Relaxed structures from a DFT study of BaTiO3 (P4mm); tetragonal perovskite structure, in shear on (011) along [100]

They can include metastable forms, forms that only their symmetry keeps from distorting, and reference structures, such as a clean host or a free molecule. Many lattices were held, and may come from another functional.

The crystal (1 Ba, 3 O and 1 Ti atoms), relaxed in r2SCAN with its shear strain held at 1.4% and its other strains free:
5
Lattice="4.0343 0 0 0.0395 2.8331 2.8482 0.0406 -2.8432 2.8482" pbc="T T T"
O 2.067 -1.437 1.523
O 2.065 1.35 1.525
Ti 1.965 -0.04 2.771
Ba 4.041 2.796 2.847
O 0.11 -0.045 2.921

The crystal (1 Ba, 3 O and 1 Ti atoms), relaxed in r2SCAN with its shear strain held at 3.5% and its other strains free:
5
Lattice="4.0375 0 0 0.1002 2.8412 2.8531 0.0999 -2.8367 2.8531" pbc="T T T"
O 2.103 -1.43 1.529
O 2.104 1.357 1.529
Ti 2.02 -0.038 2.769
Ba 4.102 2.802 2.848
O 0.171 -0.036 2.931

The crystal (1 Ba, 3 O and 1 Ti atoms), relaxed in r2SCAN with its shear strain held at 2.45% and its other strains free:
5
Lattice="4.0356 0 0 0.0706 2.841 2.8505 0.0695 -2.8354 2.8505" pbc="T T T"
O 2.084 -1.429 1.527
O 2.085 1.357 1.526
Ti 1.993 -0.038 2.77
Ba 4.072 2.802 2.848
O 0.14 -0.035 2.926

The crystal (1 Ba, 3 O and 1 Ti atoms), relaxed in r2SCAN with its shear strain held at 1.92% and its other strains free:
5
Lattice="4.0347 0 0 0.0551 2.8409 2.8498 0.0547 -2.8362 2.8498" pbc="T T T"
O 2.074 -1.429 1.526
O 2.075 1.357 1.525
Ti 1.979 -0.038 2.77
Ba 4.057 2.801 2.847
O 0.125 -0.036 2.924

The crystal (1 Ba, 3 O and 1 Ti atoms), relaxed in r2SCAN with its shear strain held at 7% and its other strains free:
5
Lattice="4.043 0 0 0.2 2.8406 2.8655 0.2003 -2.8435 2.8655" pbc="T T T"
O 2.167 -1.434 1.541
O 2.167 1.354 1.542
Ti 2.111 -0.039 2.77
Ba 4.199 2.802 2.85
O 0.276 -0.041 2.955

The crystal (1 Ba, 3 O and 1 Ti atoms), relaxed in r2SCAN with its shear strain held at 10.5% and its other strains free:
5
Lattice="4.0253 0 0 0.2988 2.8489 2.8963 0.3017 -2.8596 2.8963" pbc="T T T"
O 2.222 -1.437 1.569
O 2.221 1.351 1.571
Ti 2.197 -0.042 2.778
Ba 4.272 2.811 2.858
O 0.372 -0.045 3.005

The crystal (1 Ba, 3 O and 1 Ti atoms), relaxed in r2SCAN with its shear strain held at 14% and its other strains free:
5
Lattice="3.9644 0 0 0.401 2.888 2.9591 0.3994 -2.8804 2.9591" pbc="T T T"
O 2.255 -1.425 1.626
O 2.256 1.353 1.624
Ti 2.276 -0.037 2.806
O 0.452 -0.035 3.1
Ba 4.7 -0.033 5.841

The crystal (1 Ba, 3 O and 1 Ti atoms), relaxed in r2SCAN with its shear strain held at 17.5% and its other strains free:
5
Lattice="3.8685 0 0 0.5053 2.9656 3.0665 0.4949 -2.9205 3.0665" pbc="T T T"
O 2.281 -1.41 1.719
O 2.284 1.362 1.711
Ti 2.342 -0.024 2.864
O 4.397 -0.013 3.259
Ba 4.77 -0.001 5.988

The crystal (1 Ba, 3 O and 1 Ti atoms), relaxed in r2SCAN with its shear strain held at 21% and its other strains free:
5
Lattice="3.7592 0 0 0.6132 3.0813 3.1959 0.5864 -2.9644 3.1959" pbc="T T T"
O 2.304 -1.388 1.831
O 2.315 1.385 1.807
Ti 2.395 0.003 2.939
O 4.367 0.037 3.447
Ba 4.815 0.054 6.173

The crystal (1 Ba, 3 O and 1 Ti atoms), relaxed in r2SCAN with its shear strain held at 15.75% and its other strains free:
5
Lattice="3.9169 0 0 0.4507 2.9153 3.0104 0.4497 -2.9095 3.0104" pbc="T T T"
O 2.268 -1.425 1.669
O 2.269 1.35 1.668
Ti 2.309 -0.038 2.832
O 0.49 -0.036 3.176
Ba 4.738 -0.034 5.911

The crystal (1 Ba, 3 O and 1 Ti atoms), relaxed in PBEsol with its shear strain held at 1.4% and its other strains free:
5
Lattice="4.0134 0 0 0.0324 2.7717 2.8145 0.0471 -2.8546 2.8145" pbc="T T T"
O 2.065 -1.485 1.474
O 2.049 1.308 1.49
Ti 1.959 -0.028 2.785
Ba 4.013 2.752 2.828
O 0.102 -0.094 2.873

The crystal (1 Ba, 3 O and 1 Ti atoms), relaxed in PBEsol with its shear strain held at 3.5% and its other strains free:
5
Lattice="4.0013 0 0 0.0996 2.8213 2.827 0.0984 -2.8132 2.827" pbc="T T T"
O 2.083 -1.427 1.505
O 2.084 1.358 1.504
Ti 2.015 -0.037 2.763
Ba 4.069 2.782 2.826
O 0.156 -0.034 2.902

The crystal (1 Ba, 3 O and 1 Ti atoms), relaxed in PBEsol with its shear strain held at 2.45% and its other strains free:
5
Lattice="4.0011 0 0 0.0692 2.815 2.8246 0.0694 -2.8174 2.8246" pbc="T T T"
O 2.066 -1.431 1.502
O 2.066 1.353 1.502
Ti 1.988 -0.039 2.763
Ba 4.04 2.777 2.826
O 0.125 -0.04 2.897

The crystal (1 Ba, 3 O and 1 Ti atoms), relaxed in PBEsol with its shear strain held at 1.92% and its other strains free:
5
Lattice="3.9978 0 0 0.0544 2.8171 2.8247 0.0542 -2.8164 2.8247" pbc="T T T"
O 2.055 -1.429 1.502
O 2.055 1.354 1.502
Ti 1.975 -0.039 2.763
Ba 4.023 2.778 2.827
O 0.108 -0.038 2.897

The crystal (1 Ba, 3 O and 1 Ti atoms), relaxed in PBEsol with its shear strain held at 7% and its other strains free:
5
Lattice="4.0033 0 0 0.1984 2.8237 2.8404 0.1976 -2.8173 2.8404" pbc="T T T"
O 2.144 -1.428 1.52
O 2.145 1.357 1.519
Ti 2.105 -0.037 2.761
Ba 4.162 2.785 2.828
O 0.258 -0.035 2.927

The crystal (1 Ba, 3 O and 1 Ti atoms), relaxed in PBEsol with its shear strain held at 10.5% and its other strains free:
5
Lattice="3.9969 0 0 0.2964 2.8264 2.8653 0.2977 -2.8293 2.8653" pbc="T T T"
O 2.204 -1.431 1.545
O 2.203 1.353 1.545
Ti 2.192 -0.04 2.765
Ba 4.243 2.788 2.831
O 0.358 -0.04 2.97

The crystal (1 Ba, 3 O and 1 Ti atoms), relaxed in PBEsol with its shear strain held at 14% and its other strains free:
5
Lattice="3.9675 0 0 0.3936 2.8347 2.9118 0.3985 -2.855 2.9118" pbc="T T T"
O 2.257 -1.437 1.587
O 2.253 1.344 1.591
Ti 2.275 -0.044 2.783
O 0.451 -0.051 3.042
Ba 4.69 -0.057 5.754

The crystal (1 Ba, 3 O and 1 Ti atoms), relaxed in PBEsol with its shear strain held at 15.75% and its other strains free:
5
Lattice="3.9321 0 0 0.4434 2.8552 2.9531 0.4477 -2.8738 2.9531" pbc="T T T"
O 2.274 -1.434 1.623
O 2.272 1.343 1.627
Ti 2.311 -0.046 2.803
O 0.491 -0.05 3.104
Ba 4.74 -0.055 5.808

The crystal (1 Ba, 3 O and 1 Ti atoms), relaxed in PBEsol with its shear strain held at 21% and its other strains free:
5
Lattice="3.7912 0 0 0.5863 2.9223 3.1238 0.6021 -2.9885 3.1238" pbc="T T T"
O 2.321 -1.447 1.759
O 2.315 1.321 1.773
Ti 2.405 -0.065 2.899
O 4.402 -0.084 3.354
Ba 4.837 -0.094 6.047

The crystal (1 Ba, 3 O and 1 Ti atoms), relaxed in PBEsol with its shear strain held at 19.25% and its other strains free:
5
Lattice="3.8445 0 0 0.5394 2.8963 3.0604 0.5499 -2.9407 3.0604" pbc="T T T"
O 2.307 -1.44 1.71
O 2.303 1.329 1.719
Ti 2.377 -0.056 2.863
O 4.416 -0.068 3.262
Ba 4.813 -0.077 5.956

The crystal (1 Ba, 3 O and 1 Ti atoms), relaxed in PBEsol with its shear strain held at 17.5% and its other strains free:
5
Lattice="3.8891 0 0 0.4932 2.8805 3.003 0.497 -2.8971 3.003" pbc="T T T"
O 2.289 -1.431 1.666
O 2.288 1.341 1.669
Ti 2.346 -0.045 2.83
O 0.531 -0.049 3.178
Ba 4.78 -0.054 5.876

The crystal (1 Ba, 3 O and 1 Ti atoms), relaxed in RPBE with its shear strain held at 1.4% and its other strains free:
5
Lattice="4.2231 0 0 0.0112 2.713 2.8898 0.0791 -3.072 2.8898" pbc="T T T"
O 2.228 -1.627 1.539
O 2.145 1.219 1.578
Ti 2.001 -0.116 2.818
O 0.183 -0.237 2.948
Ba 4.233 -0.346 5.763

The crystal (1 Ba, 3 O and 1 Ti atoms), relaxed in RPBE with its shear strain held at 3.5% and its other strains free:
5
Lattice="4.2191 0 0 0.0742 2.7128 2.9007 0.1406 -3.0719 2.9007" pbc="T T T"
O 2.258 -1.617 1.556
O 2.184 1.224 1.592
Ti 2.059 -0.131 2.809
O 0.243 -0.233 2.973
Ba 4.35 -0.35 5.773

The crystal (1 Ba, 3 O and 1 Ti atoms), relaxed in RPBE with its shear strain held at 2.45% and its other strains free:
5
Lattice="4.2121 0 0 0.0479 2.7289 2.8986 0.1034 -3.0508 2.8986" pbc="T T T"
O 2.232 -1.598 1.556
O 2.163 1.237 1.588
Ti 2.027 -0.121 2.806
O 0.209 -0.213 2.968
Ba 4.284 -0.318 5.773

The crystal (1 Ba, 3 O and 1 Ti atoms), relaxed in RPBE with its shear strain held at 1.92% and its other strains free:
5
Lattice="4.218 0 0 0.03 2.7213 2.8934 0.0904 -3.0595 2.8934" pbc="T T T"
O 2.229 -1.611 1.547
O 2.154 1.229 1.582
Ti 2.014 -0.118 2.811
O 0.196 -0.223 2.957
Ba 4.259 -0.33 5.766

The crystal (1 Ba, 3 O and 1 Ti atoms), relaxed in RPBE with its shear strain held at 7% and its other strains free:
5
Lattice="4.1733 0 0 0.184 2.7604 2.9399 0.2369 -3.0456 2.9399" pbc="T T T"
O 2.283 -1.569 1.596
O 2.233 1.259 1.625
Ti 2.144 -0.127 2.808
O 0.331 -0.195 3.045
Ba 4.51 -0.288 5.825

The crystal (1 Ba, 3 O and 1 Ti atoms), relaxed in RPBE with its shear strain held at 5.25% and its other strains free:
5
Lattice="4.1892 0 0 0.1369 2.7747 2.9216 0.1791 -3.0129 2.9216" pbc="T T T"
O 2.256 -1.552 1.583
O 2.212 1.275 1.606
Ti 2.1 -0.109 2.801
O 0.283 -0.167 3.014
Ba 4.425 -0.247 5.803

The crystal (1 Ba, 3 O and 1 Ti atoms), relaxed in RPBE with its shear strain held at 4.37% and its other strains free:
5
Lattice="4.199 0 0 0.1095 2.7645 2.9127 0.1546 -3.017 2.9127" pbc="T T T"
O 2.248 -1.56 1.574
O 2.199 1.268 1.598
Ti 2.078 -0.11 2.801
O 0.26 -0.175 2.998
Ba 4.383 -0.259 5.791

The crystal (1 Ba, 3 O and 1 Ti atoms), relaxed in RPBE with its shear strain held at 10.5% and its other strains free:
5
Lattice="4.0043 0 0 0.2721 2.7353 3.0598 0.3602 -3.2307 3.0598" pbc="T T T"
O 2.263 -1.641 1.682
O 2.207 1.183 1.738
Ti 2.206 -0.217 2.868
O 0.384 -0.328 3.23
Ba 4.556 -0.455 5.989

The crystal (1 Ba, 3 O and 1 Ti atoms), relaxed in RPBE with its shear strain held at 8.75% and its other strains free:
5
Lattice="4.1208 0 0 0.2385 2.793 2.9769 0.2856 -3.0498 2.9769" pbc="T T T"
O 2.281 -1.552 1.627
O 2.243 1.271 1.655
Ti 2.181 -0.124 2.823
O 0.365 -0.181 3.104
Ba 4.563 -0.263 5.878

The crystal (1 Ba, 3 O and 1 Ti atoms), relaxed in RPBE with its shear strain held at 9.63% and its other strains free:
5
Lattice="4.0347 0 0 0.2763 2.8921 3.0279 0.2973 -3.0101 3.0279" pbc="T T T"
O 2.237 -1.492 1.673
O 2.222 1.321 1.687
Ti 2.189 -0.081 2.845
O 0.358 -0.106 3.183
Ba 4.534 -0.142 5.957

The crystal (1 Ba, 3 O and 1 Ti atoms), relaxed in RPBE with its shear strain held at 9.19% and its other strains free:
5
Lattice="4.0884 0 0 0.2536 2.815 2.9969 0.2961 -3.0515 2.9969" pbc="T T T"
O 2.268 -1.542 1.644
O 2.236 1.279 1.67
Ti 2.186 -0.12 2.831
O 0.366 -0.172 3.135
Ba 4.559 -0.244 5.908

The crystal (1 Ba, 3 O and 1 Ti atoms), relaxed in RPBE with its shear strain held at 10.06% and its other strains free:
5
Lattice="4.0083 0 0 0.296 2.9484 3.0479 0.3014 -2.9794 3.0479" pbc="T T T"
O 2.225 -1.459 1.695
O 2.222 1.354 1.698
Ti 2.194 -0.051 2.856
O 0.361 -0.058 3.213
Ba 4.532 -0.067 5.986

The crystal (1 Ba, 3 O and 1 Ti atoms), relaxed in RPBE with its shear strain held at 12.25% and its other strains free:
5
Lattice="3.9479 0 0 0.2661 2.4635 3.1173 0.4839 -3.709 3.1173" pbc="T T T"
O 2.312 -1.956 1.705
O 2.183 0.921 1.846
Ti 2.243 -0.498 2.922
O 0.448 -0.786 3.314
Ba 4.591 -1.047 6.012

The crystal (1 Ba, 3 O and 1 Ti atoms), relaxed in RPBE with its shear strain held at 10.5% and its other strains free:
5
Lattice="3.9926 0 0 0.315 2.9941 3.0628 0.307 -2.9497 3.0628" pbc="T T T"
O 2.221 -1.429 1.711
O 2.226 1.382 1.705
Ti 2.202 -0.025 2.864
O 0.37 -0.015 3.236
Ba 4.538 -0.003 6.007

The crystal (1 Ba, 3 O and 1 Ti atoms), relaxed in RPBE with its shear strain held at 11.37% and its other strains free:
5
Lattice="3.9585 0 0 0.3489 3.0679 3.0955 0.3229 -2.9179 3.0955" pbc="T T T"
O 2.216 -1.39 1.743
O 2.231 1.421 1.725
Ti 2.217 0.014 2.883
O 0.386 0.048 3.285
Ba 4.548 0.085 6.052

The crystal (1 Ba, 3 O and 1 Ti atoms), relaxed in RPBE with its shear strain held at 11.81% and its other strains free:
5
Lattice="3.9409 0 0 0.3668 3.108 3.1125 0.3299 -2.9 3.1125" pbc="T T T"
O 2.234 1.442 1.736
O 2.213 -1.369 1.761
Ti 2.225 0.035 2.893
O 0.393 0.083 3.311
Ba 4.551 0.13 6.074

The crystal (1 Ba, 3 O and 1 Ti atoms), relaxed in RPBE with its shear strain held at 11.81% and its other strains free:
5
Lattice="3.9455 0 0 0.4287 3.607 3.112 0.2532 -2.5236 3.112" pbc="T T T"
O 2.272 1.802 1.708
O 2.167 -1.059 1.825
Ti 2.212 0.357 2.91
Ba 4.278 3.359 2.91
O 0.402 0.602 3.307
